Calculated properties

Q: What does PBEsol ΔSCF on r²SCAN+rVV10 geometries give for a C atom (bonded to 2 H, C and S) of intact adsorbed EtSH on bare Cu2O(111) (coverage 0.81 per nm²) (remark: its lab check passed, but had no case like this; another termination may be more stable; the surface is metastable, as it has a lower form; less sure, as electrons probably drifted into a level that the hole pulls down)?
A: The C 1s binding energy (referenced to the vacuum level of the adsorbate-free surface, calibrated to one measured line) is 290.86 eV.

Q: What does r²SCAN ΔSCF on r²SCAN+rVV10 geometries give for a C atom (in C9H15Pt; bonded to 3 H and Pt; 5.1 Å above the adsorbate-free surface's top heavy atom) of the adsorbed product of the step Pt(MeCp)Me3 → C9H15Pt* + H* (Pt(MeCp)Me3 dissociates at a C-H bond of the ring's methyl) on Pt(111), with a quarter layer of O in fcc hollows (2×2) (coverage 0.94 per nm²) (remark: its lab check passed, but had no case like this; the program warned about the relaxation's electronic state; the product may have lower forms; a charge-transfer final state, so the main line may lie higher)?
A: The binding energy of the C 1s photoemission line (zero at the Fermi level, calibrated using one measured line) is 283.84 eV.